Computed values

ScI⁺ formation from gas-phase ScI2 (e⁻ + ScI2 → ScI⁺ + I + 2e⁻) was studied in r²SCAN-D4//ωB97X-D3(BJ) (remark: not checked against measurements; an electronic state is unsure), where its 0 K thermochemical threshold energy equals 9.98 eV.

Within HSE06-D3(BJ)//r²SCAN+rVV10, the reaction SiH2Cl2(g) → SiHCl2* + H* (dissociative adsorption) at the two atoms of one dimer (bare Si and bare Si) on clean Si(001)-2×1, strained by −3.0% in its plane (2.22 nm² cell) (remark: not checked against measurements) is found to have a binding energy before reaction (negative if bound) of -0.65 eV and a reaction energy ΔE, separated reactants → product of -2.48 eV.

w-GaN with 6.25% Ge and 2.08% compensating vacancies on the cation sublattice (relaxed lattice parameters and positions (zero stress), one Ga44Ge3N48 SQS, no configurational averaging) was studied in r²SCAN+rVV10 (remark: not checked against measurements), where its squared thickness-mode coupling factor k_t² equals 1.8 %.

Within r²SCAN molecular dynamics, the As recoil in GaAs (F-43m) (one simulation of a primary knock-on atom with 4 bonds to gallium, 0 K cell of 144 atoms, launched with 10.9 eV roughly 3° off [-1-1-1] and 3° from head-on toward a bonded neighbor, launch line passing 0.1 Å from the gallium atom 2.5 Å ahead) is found to have a PKA displacement at t = 7.31 fs of 0.38 Å, a PKA displacement at t = 9.56 fs of 0.49 Å, a PKA displacement at t = 11.94 fs of 0.60 Å, a PKA displacement at t = 17.64 fs of 0.80 Å, a PKA displacement at t = 27.71 fs of 0.92 Å and a PKA displacement at t = 40.23 fs of 0.83 Å.

Within PBEsol on rescaled r²SCAN geometries, Ni2Si (Pnma) (remark: not checked against measurements) is found to have an area-normalised bulk conductance in the ballistic limit ([100] direction, 300 K) of 0.686 ×10¹⁵ S/m².

Within optB88-vdW//rev-vdW-DF2, CH3C(CH3)C(CH3)CH3* on Al-terminated RuAl(100) (remark: the same calculation in rev-vdW-DF2 missed its lab check) is found to have an adsorption energy, with more negative values meaning stronger binding of -0.76 eV and a formation energy relative to CH4(g) and H2(g) of 3.70 eV.

Within ωB97M-V/SMD//B3LYP-D4, Si–N bond scission by aqueous HF/CH3COOH in the SiN_x model cluster Si(NHSiH3)3-NH2 (explicit solvation by 3 extra waters, 1 molar etchant in preassociated form, associative channel) (remark: this method missed its lab check; the change with temperature is unreliable; ωB97M-V's Si-N barriers are far below those from measured etch rates) is found to have a Gibbs energy of activation at 80 °C taken as the largest increase from the reactants or any preceding minimum of 21.9 kJ mol⁻¹ and a log10(k_Eyring/s⁻¹) per bond at 80 °C with 1 mol/L pre-associated etchant of 9.6.

Within PBEsol (partly with r²SCAN force constants) + T-matrix and Boltzmann transport, a Sn-for-Al substitution (Sn_Al) in α-Al2O3 (defects of charge -1, no scattering by free electrons or holes, mean over crystal directions) (remark: the same calculation in r2SCAN missed its lab check on dopants that give free carriers; the defect's scattering is probably a little low; may not be converged in the phonon mesh) is found to have a defect concentration giving ΔκL/κL,0 = −10% at 300 K of 1.6e+19 per cm³ and a defect concentration giving ΔκL/κL,0 = −50% at 300 K of 2.8e+20 per cm³.

An O atom (bonded to 2 In and 1 Ga; 3.35 Å from the defect) at interstitial H (charge -1; as a hydroxyl; nearest metals Ga at 2.4 Å, Ga at 2.5 Å, In at 2.7 Å, Ga at 2.8 Å and In at 3.0 Å) in amorphous In-Ga oxide (In:Ga = 3:1) was studied in HSE06 on r²SCAN geometries (remark: such values missed their lab check; a learned potential made the glass; it may ionize in a larger cell; metals trap two of the electrons, and in HSE06 such forms are almost never as stable as charge +1; includes a lasting rearrangement of the glass; the sign means little, as η is near 1), where its nuclear quadrupole coupling constant C_Q of ¹⁷O equals 4.63 MHz.

SiH4 on Mo(110) bearing a (2×1) half layer of O at threefold sites (coverage 0.89 per nm², reacted: split into SiH3 (on O) and H (on Mo), 1 Si-H bond opened) was studied in RPBE (remark: not checked against measurements; other products may be lower), where its reactive adsorption energy relative to the gas-phase molecule (negative = exothermic) equals -0.51 eV.

Within r²SCAN, YNi4B (P6/mmm) (r²SCAN geometry) is found to have a ρ₀λ product along a (constant mean free path approximation) of 24.6 ×10⁻¹⁶ Ω m², a resistivity–mean free path product for transport along c, constant-λ approximation of 9.27 ×10⁻¹⁶ Ω m² and a ρλ product (constant mean free path, from the direction-averaged conductivity) of 15.9 ×10⁻¹⁶ Ω m².

Within PBEsol on rescaled r²SCAN geometries, a substrate-free layer, 0.64 nm thick, parallel to the (100) plane of TiN (Fm-3m) (thickness: 3 atomic layers, top-side adsorbate: ordered H at 5.6 atoms/nm², temperature: 300 K, transport direction: [001]) (remark: not checked against measurements) is found to have a ballistic conductance normalised to width of 7.09 G₀/nm, a conductance per unit cross-section in the ballistic limit of 0.871 ×10¹⁵ S/m², a ratio of ballistic conductance per cross-sectional area to that of the bulk of 0.769, a bulk-normalized conductivity (CRTA, same τ as bulk) of 0.666 and a ballistic conductance normalized to the clean-film value in the same crystallographic direction of 0.804.

A Ga atom (with a share of the trapped electrons; neighbours O at 1.92, 1.93, 1.93 and 1.98 Å; nearest metal Ga at 2.78 Å; 1.87 Å from the defect) at an O vacancy (charge 0; the missing O was bonded to 1 In, 1 Ga and 2 Zn; nearest metals Zn at 1.8 Å, Ga at 1.9 Å, In at 2.0 Å, Zn at 2.5 Å and Zn at 3.7 Å) in a-InGaZnO4 obtained at a quenching rate of 270 K ps⁻¹ was studied in r²SCAN (remark: not checked against measurements; a learned potential made the glass; with the core hole its sign may differ), where its Ga 1s XPS binding energy shift (initial-state approximation) referenced to the mean of all Ga sites in the defect-free film equals 0.29 eV and its Ga 1s BE shift (initial state only, same atom, defective minus pristine) equals 0.41 eV.

Within ωB97M-V//ωB97X-D3(BJ), the gas-phase dissociative ionization e⁻ + SiCl2BrI → SiCl2I + Br⁺ + 2 e⁻ (remark: not checked against measurements) is found to have a 0 K thermochemical threshold energy of 15.49 eV.

the aqueous cleavage of the Si-N bond of Si(NH2)2-NH in the ring Si(NH2)2NH(SiH2NH)2 (a cluster model of silicon nitride) by HF with H3O⁺ (3 extra explicit H2O, [preassociated etchant] = 1 M, associative alternative to the lowest-energy path found) was studied in r²SCAN-D4/SMD//B3LYP-D4 (remark: this method missed its lab check; ωB97M-V's Si-N barriers are far below those from measured etch rates), where its Gibbs energy of activation at 25 °C taken as the largest increase from the reactants or any preceding minimum equals 28.0 kJ mol⁻¹.

CH2NH2 on β-Mo2N(001) with both Mo and N atoms in the terminating layer was studied in RPBE//rev-vdW-DF2 (remark: the same calculation in rev-vdW-DF2 missed its lab check; the program warned about an electronic state), where its formation energy E_f with respect to gaseous CH4, NH3 and H2 equals 0.88 eV.

Within optB88-vdW//rev-vdW-DF2, the reaction Ni(CH2CHCH2)Cp(g) + Si2H6(g) → NiSi2(s) + 4 C2H2(g) + 4 H2(g) (remark: this method missed its lab check, putting depositions too far uphill) is found to have a reaction energy without zero-point or thermal corrections of 6.67 eV, a reaction free energy at 200 °C with each gas at 1 bar of 2.18 eV, a reaction free energy at 300 °C with each gas at 1 bar of 1.38 eV and a reaction free energy at 400 °C with each gas at 1 bar of 0.56 eV.

germanium-doped tetragonal-phase ZrO2 (P42/nmc), doping level 6.25% of cation sites (εxx = εyy = 0% referred to the polar phase's (111) plane, this phase's own lowest-energy orientation, one SQS realization, Zr30Ge2O64) was studied in r²SCAN+rVV10, where its ECN(Ge) equals 4.0, its average length of bonds to Ge equals 1.799 Å, its ECN(Zr) equals 6.5, its average length of bonds to Zr equals 2.143 Å, its ECN(O) equals 3.0 and its average length of bonds to O equals 2.101 Å.

Within ωB97M-V//ωB97X-D3(BJ), gaseous IrBr2 (name: iridium dibromide) (remark: not checked against measurements) is found to have an IP_vert of 9.79 eV, a vertical EA of 3.05 eV, an adiabatic electron affinity (AEA) of 3.18 eV and a first VDE of the corresponding monoanion of 3.28 eV.

Within B3LYP-D4/C-PCM, the intermediate in the aqueous cleavage of the In-O bond of In(OH)F(H2O)-OIn(OH)2(H2O) (a cluster model of In2O3) by HF2⁻ (3 further explicit waters, etchant at 1 mol/L, a path on which the metal first binds the new group; at this point: with the bond whole and a new group other than water on the metal) is found to have a distance between the central In and the leaving O of 2.195 Å.

the reaction CH3CH2C* → CH3CHC* + H* on Ir(211) was studied in r²SCAN+rVV10//rev-vdW-DF2 (remark: not checked against measurements), where its surface reaction energy ΔE, each adsorbate in its own cell equals -0.39 eV.

Within r²SCAN+rVV10 on rescaled rev-vdW-DF2 geometries, the Ta(110) slab with a single Ru-for-Ta substitution at 2.2 Å depth (remark: the same calculation in rev-vdW-DF2 missed its lab check on pure metals) is found to have an E_sub (Ru replacing Ta, solid Ru and Ta as references) of -0.96 eV and an energy change on moving the impurity to this site from an equivalent site 4.6 Å below the surface of 0.32 eV.

A Si atom (bonded to 2 O at 1.59 to 1.62 Å and 2 N at 1.73 Å; bonded to the added O; 3.5 Å into the amorphous Si2N2O from the interface) at a Si dangling bond (backed by two N and one O) with added OH (charge 0; 3.9 Å into the amorphous Si2N2O from the interface) in a stack of Si2N2O-covered Si(001) was studied in r²SCAN ΔSCF on HSE06 geometries (remark: atoms' shifts narrowly missed their lab check; one small model of the interface; the frozen core made Si's shifts 12% too large in test molecules), where its Si 2p binding energy shift with respect to the same atom without the defect equals 0.25 eV.

the gas-phase dissociation TiF4(PMe3) → TiF4 + PMe3 was studied in PBE0-D3(BJ)//ωB97X-D3(BJ) (remark: not checked against measurements), where its energy required to break the bond at T = 0 K equals 0.72 eV.

An In atom (bonded to 5 O; to 6 O without the defect; 2.51 Å from the defect) at an O vacancy (charge +2; the missing O was bonded to 4 In; nearest metals In at 2.2 Å, In at 2.5 Å, In at 2.6 Å, In at 2.6 Å and In at 3.7 Å) in amorphous indium gallium zinc oxide with an atomic ratio of In:Ga:Zn = 10:1:1 was studied in HSE06 on r²SCAN geometries (remark: such values missed their lab check, which had only other elements; a learned potential made the glass), where its ¹¹⁵In quadrupolar coupling constant C_Q equals 188 MHz.

Within GGA-PBEsol, vacancy-compensated Al-doped ZrO2 (monoclinic, P21/c) with 6.25% Al on cation sites and 1.56% vacancies on O sites (εxx = εyy = -3% referred to the polar phase's (001) plane, this phase's own lowest-energy orientation, one SQS realization, Zr30Al2O63) (remark: not checked against measurements) is found to have a mean strain-clamped static permittivity, electronic plus ionic of 19.5, an ε⊥ at constant strain (long axis ∥ film normal, twofold axis in the film plane) of 16.5, a mean high-frequency relative permittivity of 5.23, a lowest principal static κ at fixed strain of 16.1, a median principal value of the static relative permittivity tensor, constant strain of 20.2 and a largest principal static dielectric constant at fixed strain of 22.1.

Ta3Sb (Pm-3n) (r²SCAN geometry) was studied in GGA-PBEsol, where its ρ₀λ product (constant mean free path approximation) equals 30.3 ×10⁻¹⁶ Ω m².

An O atom (bonded to Mo, and to Si and Ti of the surface) of intact adsorbed MoO2Cl2 on pristine C54 TiSi2(001) (surface concentration Γ = 0.64 nm⁻²) was studied in r²SCAN ΔSCF on r²SCAN+rVV10 geometries (remark: its lab check passed, but had no case like this; the thin slab distorts; the surface is metastable, as it has a lower form; partly dissociated, with a bond stretched by over 18%; at best metastable, as a reacted form is lower), where its O 1s binding energy (referenced to the Fermi level, calibrated to one measured line) equals 530.03 eV.

An In atom (bonded to 4 O; to 5 O without the defect; 2.31 Å from the defect) at an O vacancy (charge +2; the missing O was bonded to 4 In; nearest metals In at 2.1 Å, In at 2.3 Å, In at 2.3 Å, In at 2.6 Å and Zn at 3.0 Å) in amorphous indium-zinc oxide (1:1 In:Zn) was studied in HSE06 on r²SCAN geometries (remark: such values missed their lab check, which had only other elements; a learned potential made the glass; the sign means little, as η is near 1), where its ¹¹⁵In quadrupolar coupling constant C_Q equals 102 MHz.

a free-standing (001) film of 6 cation layers cut from polar orthorhombic (Pca21) HfO2 (polar axis c, 1×2 cell, with 2 × (OH⁻ added on the positive face and H⁺ added on the negative face), doped with 1 Nb for Hf and 1 N for O per 52 Å² cell, dopants in the outermost cation layer at the polarization's positive face) was studied in one-shot HSE06 on r²SCAN+rVV10 orbitals and geometries (remark: not checked against measurements; includes a lasting rearrangement of the host), where its solution energy (taking up monoclinic NbON and giving off monoclinic HfO2) equals -0.650 eV per Nb.

A Ba-for-Hf substitution (Ba_Hf) in monoclinic HfO2 (P21/c) (overall spin moment 1 μB when the defect charge is -1, 0 μB when it is -2) was studied in DD-r²SCAN (remark: one charge is never the lowest (negative U); the host also self-traps holes; from an extrapolated curve; such barriers missed their lab check, and real ones can be far lower), where its classical hole capture barrier at charge -2 from the configuration coordinate diagram equals 0.16 eV.

the surface reaction B2_ads → 2 B_ads at the Al/Ir-terminated (110) surface of IrAl was studied in rev-vdW-DF2 (remark: not checked against measurements), where its surface reaction energy ΔE, each adsorbate in its own cell equals -0.84 eV.